MgAl<sub>10</sub>O<sub>16</sub> in No. 160 / r2SCAN / mass-specific isochoric heat capacity at 298 K 0.780 J/(g K)
RbZn(HSeO<sub>3</sub>)<sub>2</sub>Br in No. 13, p-type carriers / HSE06+SOC / S at carrier concentration 1e+18 cm⁻³ and T = 600 K 725 μV/K / S at carrier concentration 1e+19 cm⁻³ and T = 600 K 527 μV/K / S at carrier concentration 1e+20 cm⁻³ and T = 600 K 328 μV/K / S at carrier concentration 1e+21 cm⁻³ and T = 600 K 127 μV/K
magnesium tantalate in No. 31, 600 K / r2SCAN / third-order force as a percentage of the second-order force for classical thermal displacements 19 / percentage contribution of four-phonon processes to the scattering of heat-carrying phonons 12 / coherences' conductivity κ<sub>C</sub> as a percentage of total lattice thermal conductivity 28
ordered AlSb<sub>0.5</sub>As<sub>0.5</sub> in No. 122, p-type carriers / HSE06+SOC / S at carrier concentration 1e+18 cm⁻³ and T = 900 K 645 μV/K / S at carrier concentration 1e+19 cm⁻³ and T = 900 K 448 μV/K / S at carrier concentration 1e+20 cm⁻³ and T = 900 K 259 μV/K / S at carrier concentration 1e+21 cm⁻³ and T = 900 K 111 μV/K
Cs<sub>2</sub>PtH<sub>4</sub> in No. 136 / r2SCAN / position of the strongest infrared absorption band 1652 cm⁻¹ / intensity of the strongest IR band 1764 km/mol / ΣI_IR 3713 km/mol / largest ω<sub>LO</sub> among the polar modes 1707 cm⁻¹
YNbN<sub>2</sub> in No. 194, 600 K / r2SCAN / phonon thermal conductivity along the a axis 39 W m⁻¹ K⁻¹ / κ<sub>L</sub> along b 39 W m⁻¹ K⁻¹ / lattice part of the thermal conductivity along c 24 W m⁻¹ K⁻¹
Mn2GaAl in Pmmm / r2SCAN / mean on-site interatomic force constant (IFC) for Mn 126 N/m / mean on-site interatomic force constant (IFC) for Ga 116 N/m / mean on-site interatomic force constant (IFC) for Al 130 N/m
Ti<sub>3</sub>Ir<sub>2</sub>Ga<sub>3</sub> in No. 189 / r2SCAN / resistivity temperature coefficient α at 300 K 0.36 % per K / resistivity ρ at T = 77 K 13 μΩ·cm / ρ<sub>wire</sub> (8 nm, 300 K, best of three axes) 77 μΩ·cm / current-weighted electron mean free path at 300 K 4.9 nm / Drude lifetime τ<sub>D</sub> at T = 300 K 13 fs / electron thermal conductivity k<sub>e</sub> at 300 K (WF law) 8.6 W m⁻¹ K⁻¹